| compound | space group | case | theory | result |
|---|---|---|---|---|
| As1 Cu1 Nb6 P1 | No. 174 | +2.4% (0001) biaxial strain, out-of-plane dimension fixed | PET-MAD-S 1.6 (machine-learned potential) | strain energy 23.36 meV/atom; average in-plane stress (tensile positive) 8.745 GPa |
| C1 Lu3 Tl1 | No. 221 | - | optB88-vdW | calculated band gap 0.00 eV |
| Rh1 Ta1 W2 | No. 225 | - | PET-OMat-S (machine-learned potential) | arithmetic mean of the Voigt and Reuss shear moduli 68.33 GPa; Young's modulus (Voigt–Reuss–Hill average) 186.5 GPa; elastic tensor component C11 282.0 GPa; elastic tensor component C12 204.2 GPa; elastic tensor component C44 99.65 GPa; Poisson's ratio (Hill) 0.365 |
| Nb1 O1 Ta1 | No. 99 | - | HSE06+D3(BJ) | bulk modulus B 272 GPa |
| Pd5 Sb1 Tl1 | No. 123 | - | PBEsol | ΔEf -0.35 eV/atom |
| Pb3 Se7 Zn4 | No. 8 | - | PET-OMAD-S (machine-learned potential) | ΔEf -0.47 eV/atom |
| NiCl2 | - | sheet | PBEsol | E_vac − E_VBM 6.33 eV |
| Ag2 Mn1 O6 W1 | No. 146 | - | PBE0-1/3 | largest local magnetic moment (spin contribution) 3.043 μ_B; median optical excitation energy 7.454 eV |
| Y2NiGe3 | P6/mmm | - | PET-OMat-S (machine-learned potential) | V/N 19.8 A^3/atom |
| CsCuAs | C2/m | -1.5% biaxial strain in the (100) plane | vdW-DF3-opt2 | average DOS within approximately ±0.2 eV of the Fermi level 0.671 states/eV per atom |
| Mn4FePtNi4 | P4/m | - | PBEsol | vL (polycrystal) 5.166 km/s; transverse acoustic velocity vT in polycrystalline form 2.534 km/s; θD from elastic constants 368.3 K |
| LaO2 | C2/m | - | HSE06 | calculated minimum direct energy gap 5.492 eV |
| B1 Pd2 Rh4 Sc2 | No. 139 | - | PBEsol | ΔEf -0.78 eV/atom |
| As2 O1 Sr4 | No. 107 | - | PBEsol | calculated density 4.560 g cm⁻³; average nearest-neighbour interatomic distance 2.718 Å; lattice constant a 4.817 Å; lattice constant c 16.20 Å; first-shell ⟨d⟩ at the Sr site 2.542 Å |
| ordered Mo0.25W0.75S1.75Te0.25 | No. 156 | - | r2SCAN+D3(BJ) | ΔEf -0.85 eV/atom |
| ZrMoN2 | R-3m | - | PBEsol | V/N 10.7 A^3/atom |